First-principles data

amorphous La2Si2O7, reaction La-O + H2S → La-SH + H-O of one molecule with one La-O bond, at one 2.64 Å bond picked for a low transition state and for a low product, with the attacked La bonded to 9 O, and the leaving O to 3 La at angles of 95° and 138° to the bond by r2SCAN on r2SCAN+rVV10 geometries (remark: the same calculation in r2SCAN+rVV10 missed its lab check on reaction energies; a learned potential made the glass; other bonds change too; the search is unsure in glasses with a metal; the attacked bond doesn't fully break) → product-state energy with the free molecule plus empty glass as the zero of energy (negative = more stable) -0.77 eV
dissociation of adsorbed HCHO into adsorbed HCO and H on CH₂CHCH₂-precovered Mo(110) (2.7 CH₂CHCH₂ per nm²), supercell area of 1.12 nm² by r2SCAN+rVV10//rev-vdW-DF2 (remark: not checked against measurements) → ΔE_r (each adsorbed species calculated separately) -0.69 eV
SiHF₂(a) → SiF₂(a) + H(a) on the Pt(111) facet by r2SCAN+rVV10//rev-vdW-DF2 (remark: not checked against measurements) → ΔE_r (each adsorbed species calculated separately) -1.25 eV
Si₃H₈* → SiH₃SiH₂SiH₂* + H* step on Si-terminated t-MoSi₂(112) at a C₆H₆ precoverage of 1.8 nm⁻², supercell area of 1.65 nm² by RPBE//rev-vdW-DF2 (remark: not checked against measurements; an adsorbed state may be short-lived) → ΔE_r (each adsorbed species calculated separately) -0.66 eV
transfer of one iodine atom from SiH₂I₂* to the surface, leaving SiH₂I*, on NiSi(111) (Ni/Si-terminated, 8.6 preadsorbed CO/nm²), supercell area of 1.16 nm² by optB88-vdW//rev-vdW-DF2 (remark: not checked against measurements; the surface itself rearranges; it may split as it lands; the layer rearranges into a higher form than its reference, and a lower one may exist) → ΔE_r (each adsorbed species calculated separately) -0.34 eV
Si(100)-(2×1) surface with one NH₂ and one H per dimer (all NH₂ on the same side of the dimer row), etch step (*Si)2(*SiH)Si(NH2) + HCl(g) → (*Si)2(*SiH)SiCl + NH3(g) (HCl replacing NH2), cell area 1.18 nm² by r2SCAN+rVV10 (remark: not checked against measurements) → ΔE (separated reactants → separated products) -0.70 eV, energy of reaction from infinitely separated reactants to surface-bound products prior to desorption -0.96 eV, desorption energy of the gas-phase product 0.27 eV
CH₃CHCHC* → CH₃CCHC* + H* step on the (101) face of Al/Cu-terminated θ-CuAl₂ by RPBE//rev-vdW-DF2 (remark: not checked against measurements) → ΔE_r (each adsorbed species calculated separately) 0.19 eV
H-terminated Ge(111) (one H per surface Ge atom), etch step (*Ge)Ge(OH)3 + H2O(g) → *GeH + Ge(OH)4(g) (H2O breaking the last Ge-Ge back bond; once the site has reacted with 2 H2O), cell area 1.25 nm² by RPBE//r2SCAN+rVV10 (remark: not checked against measurements; may include the relief of strain in an etched pit) → ΔE (separated reactants → separated products) -0.58 eV, energy of reaction from infinitely separated reactants to surface-bound products prior to desorption -0.31 eV, desorption energy of the gas-phase product -0.26 eV
the reaction Al(N(CH3)2)(dmap)* → Al(dmap)* + N(CH3)2* on Al-terminated Ni2Al3(10-11), dmap: 1-dimethylamino-2-propoxide by rev-vdW-DF2 (remark: this method puts whole depositions too far uphill) → ΔE_r (each adsorbed species calculated separately) 0.06 eV
reaction Ti(N(CH3)2)Cl2* → Ti(N(CH3)2)Cl* + Cl* on Si-terminated C49-TiSi2(021) (axes a < c < b) by rev-vdW-DF2 (remark: this method puts whole depositions too far uphill) → ΔE_r (each adsorbed species calculated separately) -0.60 eV
the reaction SiCl2* → SiCl* + Cl* on Si-terminated Mo3Si(110) precovered with 14.8 Si per nm², 1.35 nm² cell by optB88-vdW//rev-vdW-DF2 (remark: not checked against measurements; an adsorbed state may be short-lived; the surface itself rearranges; the layer rearranges into a higher form than its reference, and a lower one may exist; the layer has a lower arrangement that the search missed) → ΔE_r (each adsorbed species calculated separately) -0.20 eV
splitting of surface-bound PO into adsorbed oxygen and phosphorus atoms on Rh(100) by RPBE//rev-vdW-DF2 (remark: not checked against measurements) → ΔE_r (each adsorbed species calculated separately) 0.34 eV
W(110) surface, no adsorbates or surface termination groups, reaction Cl* + AlMe2* → AlMe2Cl (ligand's removal by a reducing agent's fragment; following AlMe2Cl → AlMe2* + Cl*; the grafted Al is bonded to four W of the surface), 1.13 nm² supercell by RPBE//r2SCAN+rVV10 (remark: not checked against measurements; the starting surface has a lower form) → energy of reaction to the separated products 1.24 eV, ΔE_rxn (adsorbed products, before desorption) 0.34 eV, product desorption energy 0.90 eV
reaction ZrCpCl3* → ZrCl3* + (Cp)* on Si-terminated ZrSi2(021) (axes c < a < b) by rev-vdW-DF2 (remark: this method puts whole depositions too far uphill) → ΔE_r (each adsorbed species calculated separately) 0.04 eV
HCOOH(ads) → HCO(ads) + OH(ads) on Cl-covered Ru(0001), initial Cl coverage 5.9 atoms nm⁻², supercell area of 1.02 nm² by rev-vdW-DF2 (remark: not checked against measurements) → ΔE_r (each adsorbed species calculated separately) 0.12 eV
fluorinated bixbyite Y2O3(111), with 3.1 bridging F per nm², etch step *YF + HCl(g) → *YF-Cl + H (on 1 O), where Cl is shared with Y and Y (HCl splitting its H-Cl bond), at a site with one Y that starts bonded to O at 2.21, O at 2.27, O at 2.30, O at 2.32, O at 2.34 and F at 2.40 Å, 1.94 nm² cell by rev-vdW-DF2//r2SCAN+rVV10 (remark: not checked against measurements) → product energy relative to the separated reactants -1.72 eV
the reaction Hf(N(CH3)2)3(NH2)(Cp)* → Hf(HN(CH3)2)(N(CH3)2)2Cp(NH)* on Hf/N-terminated HfN(100) by rev-vdW-DF2 (remark: this method puts whole depositions too far uphill) → ΔE_r (each adsorbed species calculated separately) 0.04 eV
AlClI* → AlI* + Cl* step on a η2-CuAl(001) slab with Al/Cu termination, Miller indices referred to axes b < c < a by rev-vdW-DF2 (remark: this method puts whole depositions too far uphill) → ΔE_r (each adsorbed species calculated separately) -0.05 eV
hydrogen-covered germanium (001) 2×1 surface, reaction H* + H* → H2(g) (recombinative desorption) at facing atoms of two dimer rows (Ge-H and Sn-H), 2.56 nm² supercell by RPBE//r2SCAN+rVV10 (remark: not checked against measurements) → energy of reaction to the separated products 1.00 eV, ΔE_rxn (adsorbed products, before desorption) 1.05 eV, product desorption energy -0.04 eV
non-crystalline ZrO₂, reaction Zr-O + HBr → Zr-Br + H-O of one molecule with one Zr-O bond, single reaction site picked for a low TS: breaking bond 1.96 Å, first shell of attacked Zr 6 O, first shell of leaving O 2 Zr, angle at leaving atom 146° by PBE0-D3(BJ) on r2SCAN+rVV10 geometries (remark: the same calculation in r2SCAN+rVV10 missed its lab check on reaction energies; a learned potential made the glass; other bonds change too; the search is unsure in glasses with a metal) → product-state energy with the free molecule plus empty glass as the zero of energy (negative = more stable) -0.18 eV
reaction CH₃CH₂C(O)CHCCCH* + O* → CH₂CH₂C(O)CHCCCH* + OH* on the Ir(100) surface by optB88-vdW//rev-vdW-DF2 (remark: not checked against measurements) → ΔE_r (each adsorbed species calculated separately) -0.35 eV
SiO₂(101) (α-cristobalite, 4.9 single silanols/nm²), reaction O-Zr(NMe2)3* + N2H4 → O-Zr(NMe2)2(NHNH2)* + HNMe2 (co-reactant's ligand exchange; following O-H* + Zr(NMe2)4 → O-Zr(NMe2)3* + HNMe2; the grafted Zr is bonded to one O and one OH of the surface), cell area 1.63 nm² by RPBE//r2SCAN+rVV10 (remark: not checked against measurements; other bonds change too; the starting surface has a lower form) → ΔE_rxn (separated reactants → separated products) -0.46 eV, net energy change for adsorption plus surface reaction, starting from separated reactants and excluding product desorption -0.42 eV, gaseous product desorption energy -0.03 eV
dmap release from adsorbed Al(dmap)(CH₃), Al(dmap)(CH₃)* → Al(CH₃)* + dmap*, on Al-terminated NiAl(100), dmap: 1-dimethylamino-2-propoxide by RPBE//rev-vdW-DF2 (remark: this method puts whole depositions too far uphill) → ΔE_r (each adsorbed species calculated separately) -0.56 eV
amorphous Si₃N₄ slab bearing 4.3 NH₂ and 4.3 NH per square nanometer of surface, etch step (*N)SiF3 + HCl(g) → *NH + SiClF3(g) (HCl breaking the last Si-N back bond; once the site has reacted with 2 HF), reacting Si initially has nearest neighbors F at 1.57, 1.58 and 1.59 Å and N at 1.68 Å and loses its bond to the one at 1.68 Å, 1.16 nm² cell by HSE06-D3(BJ)//r2SCAN+rVV10 (remark: not checked against measurements; one patch of a glass that a learned potential made; one site of one small amorphous model; the reference surface relaxed to a lower form; the surface is metastable, as it has a lower form) → reaction energy ΔE at the most favourable site found (isolated reactants to isolated products) -0.19 eV